Calculated properties

Task: estimate the optPBE-vdW result for AlGaNiPt2Ti (space group Pmm2, no. 25) (Pmm2 chemical order, 100% hetero-pairs) (remark: doubtful: it includes the strain energy of another functional's geometry).
Answer: ΔHf -0.65 eV/atom

Q: What does PET-OMAD-S (machine-learned potential) give for Hg2MgS3 (space group Cc, no. 9)?
A: The ΔHf is -0.59 eV/atom.